Calculated properties

DFT-PBEsol predicts that monoclinic Ga4CdZnO8 in C2/m, monoclinic has an electron effective mass of 0.20 m_e.
DFT (r2SCAN) predicts that monoclinic Nb2O5 in C2/m, monoclinic (+3% axial strain along [001] at fixed cross-section) has a lowest optical phonon at the zone centre (negative if imaginary) of 101.2 cm⁻¹, a mean electronic relative permittivity of 3.914 and a long-wavelength refractive index (mean over directions) of 1.978. When unstrained Nb2O5 (B, C2/c) is measured, the refractive index is 2.64 (at 632.8 nm).